## PbCm2Br2 [P-3m1, No. 164]
r2SCAN+rVV10 results
valence-band hole effective mass within the ab plane: 0.73 m_0
hole effective mass along the c axis: 17 m_0

## CeCl6LiNa [P-31c, No. 163]
r2SCAN + SOC results
valence-band spin splitting: 0.00 meV
α (VB spin splitting): 0.00 eV Å
spin splitting of the conduction band: 0.00 meV
linear spin-splitting coefficient of the conduction band: 0.00 eV Å

## LaO20Ti11 [P-1, No. 2]
r2SCAN+U results
⟨q_Bader⟩(La): 2.25 e
⟨q_Bader⟩(Ti): 2.17 e
⟨q_Bader⟩(O): -1.31 e

## BaO17Si5Y4 [P21/m, No. 11]
r²SCAN results
⟨q_Bader⟩(Ba): 1.67 e
⟨q_Bader⟩(Y): 2.31 e
⟨q_Bader⟩(Si): 3.32 e
⟨q_Bader⟩(O): -1.62 e

## Ba3Cu2Er2O10Pt [C2/m, No. 12]
r2SCAN+U results
remark: 4f levels left out
calculated band-gap energy: 1.79 eV

## Ni5PSc [P4/mmm, No. 123]
r²SCAN results
CIELAB lightness L*: 81
CIELAB red-green coordinate a*: 3
b* coordinate in CIELAB colour space: 7
chroma C*: 7

## C11H19ClN2Pd [P-1, No. 2]
r2SCAN+rVV10 results
minimum N–H interatomic distance: 1.02 Å
minimum H–C interatomic distance: 1.08 Å
minimum N–C interatomic distance: 1.34 Å
minimum Pd–C interatomic distance: 2.01 Å
minimum Pd–Cl interatomic distance: 2.33 Å

## Pd5Te2 [C2/c, No. 15]
r²SCAN results
mean Bader atomic volume of palladium: 17.2 Å3
mean Bader atomic volume of tellurium: 20.9 Å3

## MgPd3Al6 [P21/m]
r²SCAN results
Pd-4d N(E_F) per eV per Pd atom: 0.12
Al-3p N(E_F) per eV per Al atom: 0.28

## C6H8CdN10S2 [P21/c, No. 14]
HSE results
calculated direct band gap: 5.37 eV
calculated energy gap including spin-orbit interaction: 5.35 eV

## CdCu2S2Se2Si [Fmm2, No. 42]
r2SCAN + SOC results
valence-band spin splitting: 0.00 meV
α (VB spin splitting): 0.08 eV Å
spin splitting of the conduction band: 0.00 meV
linear spin-splitting coefficient of the conduction band: 0.23 eV Å

## La6Ni6P17 [I-43m]
r²SCAN results
absorptive part of the interband relative permittivity at 3 eV: 15
absorptive part of the interband relative permittivity at 5 eV: 11

## CoGaRhS4 [P4122, No. 91]
r²SCAN results
minimum Co–S interatomic distance: 2.30 Å
minimum Ga–S interatomic distance: 2.33 Å
minimum Rh–S interatomic distance: 2.37 Å

## Ho2RuB6 [Pbam]
r²SCAN results
⟨q_Bader⟩(Ho): 1.66 e
⟨q_Bader⟩(Ru): -0.01 e
⟨q_Bader⟩(B): -0.55 e

## CMg23Nd6 [Fm-3m, No. 225]
r²SCAN results
neodymium 5d occupation number per atom: 2.7
band center ε_5d − E_F of occupied Nd states: -1.25 eV
carbon 2p occupation number per atom: 3.2
band center ε_2p − E_F of occupied C states: -1.89 eV

## La2PdAg2 [Amm2]
r²SCAN results
E_form: -0.46 eV per atom

## MgAg2Ge [P4/mmm]
r²SCAN results
principal EFG component V_zz at the Mg site: -0.36 ×10²¹ V/m²
Mg-site field-gradient asymmetry parameter: 0.00
Mg quadrupolar coupling constant C_Q (absolute value): 1.72 MHz
highest Mg NQR frequency: 0.515 MHz
principal EFG component V_zz at the Ag site: -1.62 ×10²¹ V/m²
Ag-site field-gradient asymmetry parameter: 0.56

## NbVPd2 [P4/mmm]
r²SCAN results
optical reflectivity R at 450 nm: 53 %
optical reflectivity R at 550 nm: 61 %
optical reflectivity R at 633 nm: 63 %
optical reflectivity R at 650 nm: 63 %

## Rb2K3TlF6 [C2/m]
r2SCAN shifted to the HSE06 gap results
refractive index (589 nm, 21° from c): 1.55
RI at 589 nm (vibration direction 34° from a): 1.55
refractive index along the b axis at 589 nm: 1.56

## BaFP [Cmcm, No. 63]
r²SCAN results
free-carrier plasma frequency: 3.27 eV
rms electron group velocity at E_F: 6.76 ×10⁵ m/s
interconnect figure of merit ρλ: 38.1 ×10⁻¹⁶ Ω m²
minimum unscreened plasma frequency: 0.09 eV
plasma frequency along the direction where it is highest: 5.35 eV
product of bulk resistivity and mean free path (ρ_0λ) along the optimal axis: 16.7 ×10⁻¹⁶ Ω m²

## Rb4Mo5O15(SeO3)2·2H2O [C2, No. 5]
r²SCAN results
energy separation between the two highest valence bands: 0.01 eV

## RbYMgTe3 [Cmcm]
r2SCAN+rVV10 results
electron effective mass m*: 0.54 m_0

## Na2Pa2HfSe6 [C2/m]
r2SCAN+rVV10 results
magnetic moment per atom: 0.00 μ_B/atom

## C13H16N4PtS4 [P-1, No. 2]
r2SCAN+rVV10 results
calculated direct band gap: 0.23 eV
calculated energy gap including spin-orbit interaction: 0.22 eV